Computed values

MgMnSi2O6(110) surface in C2/c, O termination above Mn by r²SCAN+U → E_surf 0.88 J m-2
B1 LaP(110) surface, LaP termination above LaP by r²SCAN+rVV10 → E_surf 1.46 J m-2
stannite Cu2CoSnSe4(001) surface, a half-occupied layer of Cu termination above 2 Se by DFT (r2SCAN) → E_surf 0.36 J m-2
YPtAl2(100) surface in Cmcm, YPtAl2 termination above YPtAl2 by DFT (r2SCAN) → E_surf 1.70 J m-2
Y6In2O(110) surface in Fm-3m, a half-occupied layer of Y termination above Y2In2O by DFT (r2SCAN) → E_surf 1.07 J m-2
Ba3BPS7 in Pnma, (102) surface, ending in 2 S over Ba2S2 by r²SCAN+rVV10 → E_surf 0.44 J m-2
pyrite-type SnO2(110) surface in Pa-3, O termination above Sn2O2 by DFT (r2SCAN) → E_surf 1.69 J m-2
CaIrO3(0001) surface in P6_322, a half-occupied layer of O termination above CaIr by DFT (r2SCAN) → E_surf 1.56 J m-2
ErB2C2(001) surface in P4/mbm, a half-occupied layer of Er termination above B2C2 by DFT (r2SCAN) → E_surf 1.81 J m-2
CaH2P2O7(112) surface in C2/c, H termination above O, O, O and H by DFT (r2SCAN) → E_surf 0.46 J m-2
Sr2SiO3Cl2(101) surface in I4/m, a half-occupied layer of Cl termination above Sr, OCl, Sr, Cl, O, a half-occupied layer of Cl and SrSi by DFT (r2SCAN) → E_surf 0.60 J m-2
Ti2NbP in Cmcm, (130) surface, ending in P over Nb by DFT (r2SCAN) → E_surf 2.11 J m-2
BaTi4(PO4)6(0001) surface in R-3, Ti termination above 3 O by DFT (r2SCAN) → E_surf 1.40 J m-2
Rb2PdSe2(011) surface in Immm, Rb termination above Se by r²SCAN+rVV10 → E_surf 0.37 J m-2
Bi2O2Se(101) surface in I4/mmm, Bi termination above O by DFT (r2SCAN) → E_surf 0.47 J m-2
HfZr5C6(010) surface in C2/m, Zr2C2 termination above HfZrC2 by DFT (r2SCAN) → E_surf 3.46 J m-2
fluorite-type CoSi2(111) surface in Fm-3m, Si termination above Co by DFT (r2SCAN) → E_surf 1.67 J m-2
LaSeF(0001) surface in P6_3/mmc, a half-occupied layer of LaF termination above Se by DFT (r2SCAN) → E_surf 0.80 J m-2
MnSn2(101) surface in I4/mcm, Sn termination above Mn by DFT (r2SCAN) → E_surf 0.71 J m-2
K6MnS4(10-10) surface in P6_3mc, K termination above 2 K by r²SCAN+rVV10 → E_surf 0.35 J m-2
Mg2Au in Pnma, (100) surface, ending in Mg over Mg by DFT (r2SCAN) → E_surf 0.98 J m-2
Sb4Te3 in R-3m, (0001) surface, ending in Te over Sb, Te, Sb, Te and Sb by r²SCAN+rVV10 → E_surf 0.16 J m-2
Sr3SiO5(101) surface in I4/mcm, a half-occupied layer of O termination above O and Sr by DFT (r2SCAN) → E_surf 1.02 J m-2
NaBC6H3F5 in P21, (100) surface, ending in HF over F by r²SCAN+rVV10 → E_surf 0.20 J m-2